Simulation summary

Ag-Cu compound Ag6Cu (R-3m), (11-20) surface, thickness t = 4.3 Å / WC (remark: doubtful: it includes the strain energy of another functional's geometry) / surface energy: 1.43 J/m2
SrMgIrGe2 (I-4m2), Sb substituting for Ge, 1 in 10 / r2SCAN+SOC / density of states within about 0.4 eV of the Fermi level: 0.499 states/eV per atom
WTiO4 (tungsten titanium oxide) (I41md) / HSE12 / calculated band gap: 0.00 eV
AuIrRhZn3Zr3 (P3), substitutional Li on the Zn site (Li_Zn), 1/9 substitution / DFT-LDA / density of states within about 0.4 eV of the Fermi level: 0.615 states/eV per atom
SrPbSe2 (strontium lead selenide) (P4/mmm), (110) surface, thickness t = 9.2 Å / DFT (r2SCAN) / calculated band gap: 1.27 eV
Ca3Ag6Sn5Si (calcium silver tin silicide) (Fmm2) / HISS / density of states within about 0.4 eV of the Fermi level: 0.286 states/eV per atom
Sc3InAl3N7 (scandium indium aluminum nitride) (Cm) / GW (G₀W₀@PBE) / calculated widest gap near the Fermi level: 2.571 eV / calculated gap between filled and empty levels: 2.571 eV
TaV2Si6 (tantalum vanadium silicide) (C222), substitutional W on the Ta site (W_Ta), 1/4 substitution / hybrid DFT (HSE06) / density of states within about 0.4 eV of the Fermi level: 0.285 states/eV per atom